r2SCAN run on ε1-Cu₃Ge finished: formation energy = 0.0 eV per atom
r²SCAN+U run on orthorhombic FeNbO₄ (iron niobium oxide) [No. 59] finished: max. atomic moment = 4.00 Bohr magnetons, spontaneous magnetization = 0.00 T, energy advantage of parallel spin alignment over the best alternative arrangement = -88 meV per magnetic atom
r²SCAN, with a core hole run on SbBr4 [P-43m], element: Sb finished: site-averaged antimony 3d5/2 XPS binding energy calculated with a core hole = 528.81 eV, maximum Sb 3d5/2 BE difference between sites = 0.00 eV
r²SCAN with the coupling to phonons run on hexagonal Mo₂Zr₂SiC₃ [No. 194] finished: Sommerfeld constant γ from r2SCAN = 16.52 mJ/(mol K²)
PBEsol run on MgHfNbN3 [Imm2] finished: bulk modulus B = 254 GPa
r²SCAN+U run on tetragonal VO₂ (vanadium oxide) [No. 87] finished: formation energy = -2.4 eV per atom; vs measured: VO2 (P21/c): formation enthalpy -713 kJ/mol (298 K)
HSE06+D3 run on rhombohedral ScSiTe₃ [No. 148] (remark: with a line 87% as strong at 154 cm⁻¹) finished: wavenumber of the most intense Raman band calculated with HSE06 = 125 1/cm
MPB, on r²SCAN with the gap of HSE06 run on monoclinic Be₃Zn₂Si₅N₁₀ [No. 7] finished: shortest wavelength with anomalous dispersion in a waveguide = 495 nm